H-passivated Si(110), reaction SiCl2(g) + H* → SiHCl2* (insertion in a surface bond) at a surface Si atom, in-plane supercell area 1.25 nm² by HSE06-D3(BJ)//r2SCAN+rVV10 (remark: not checked against measurements) -> adsorption energy before reaction (negative if bound) -0.65 eV, reaction energy (from the separated reactants to the product) -2.05 eV
SiO₂(101) surface in the α-cristobalite phase with a silanol number of 4.9 OH/nm² (single silanols), etch step (*O)3HfF + HCl(g) → (*O)2HfClF···*OH (HCl adding across the Hf-O back bond; Hf in place of the reacting Si atom), A_cell = 1.63 nm² by HSE06-D3(BJ)//r2SCAN+rVV10 with a ωB97M-V cluster correction (remark: not checked against measurements; a lower adsorbed state, with the proton already passed, may exist) -> adsorption energy before reaction (negative if bound) -0.49 eV